DFT results

We ran r²SCAN on Y3FeC4 in Immm and found that its nearest neighbours (C–C) is 1.45 Å, its nearest neighbours (Fe–C) is 2.21 Å and its nearest neighbours (Y–C) is 2.56 Å.

We ran r²SCAN+rVV10 on C22H22N4 in P-1 and found that its nearest neighbours (C–H) is 1.08 Å, its nearest neighbours (C–N) is 1.28 Å and its nearest neighbours (C–C) is 1.38 Å.

We ran r²SCAN on Tm2Zn17 in R-3m and found that its nearest neighbours (Zn–Zn) is 2.50 Å and its nearest neighbours (Tm–Zn) is 3.04 Å.

When Ta4Nb3Ru in P4/mmm is calculated with r²SCAN, the nearest neighbours (Ta–Ru) is 2.78 Å and the nearest neighbours (Ta–Nb) is 2.82 Å.

When BaV12S16 in Cm is calculated with r²SCAN, the nearest neighbours (V–S) is 2.38 Å and the nearest neighbours (Ba–S) is 3.15 Å.

We ran r²SCAN on Ra2CuWO6 in I4/mmm and found that its nearest neighbours (W–O) is 1.91 Å, its nearest neighbours (Cu–O) is 2.00 Å and its nearest neighbours (Ra–O) is 2.82 Å.

When C2H5O6P in P21/c is calculated with r²SCAN+rVV10, the nearest neighbours (H–O) is 1.01 Å, the nearest neighbours (C–H) is 1.09 Å, the nearest neighbours (C–O) is 1.23 Å and the nearest neighbours (P–O) is 1.50 Å.

We ran r²SCAN on LaPd2P2 in I4/mmm and found that its nearest neighbours (P–P) is 2.25 Å, its nearest neighbours (Pd–P) is 2.51 Å and its nearest neighbours (La–P) is 3.19 Å.

When RaHAt in P4/nmm is calculated with r²SCAN+rVV10, the nearest neighbours (Ra–H) is 2.81 Å and the nearest neighbours (H–At) is 3.68 Å.

When NiMnIO6 in C2/c is calculated with r²SCAN+U, the nearest neighbours (I–O) is 1.85 Å, the nearest neighbours (Ni–O) is 2.00 Å and the nearest neighbours (Mn–O) is 2.02 Å.

When CaMg5Rh2 in Immm is calculated with r²SCAN, the nearest neighbours (Mg–Rh) is 2.56 Å and the nearest neighbours (Ca–Rh) is 3.18 Å.

When CsMnBr2Cl in P4/mmm is calculated with r²SCAN+U+rVV10, the nearest neighbours (Mn–Cl) is 2.54 Å, the nearest neighbours (Mn–Br) is 2.70 Å and the nearest neighbours (Cs–Br) is 3.70 Å.

When Rb2WBr5Cl in Fmm2 is calculated with r²SCAN+U+rVV10, the nearest neighbours (W–Cl) is 2.37 Å, the nearest neighbours (W–Br) is 2.53 Å and the nearest neighbours (Rb–Br) is 3.60 Å.

We ran r²SCAN on Pd5GaP in P4/mmm and found that its nearest neighbours (Pd–P) is 2.41 Å and its nearest neighbours (Pd–Ga) is 2.76 Å.

When TlNpF5 in Immm is calculated with r²SCAN+U, the nearest neighbours (Np–F) is 2.12 Å and the nearest neighbours (Tl–F) is 2.71 Å.

When C18H46Cl2N2O2Si2 in P-1 is calculated with r²SCAN+rVV10, the nearest neighbours (N–H) is 1.04 Å, the nearest neighbours (H–C) is 1.09 Å, the nearest neighbours (C–O) is 1.41 Å, the nearest neighbours (C–C) is 1.51 Å, the nearest neighbours (Si–O) is 1.66 Å and the nearest neighbours (H–Cl) is 2.00 Å.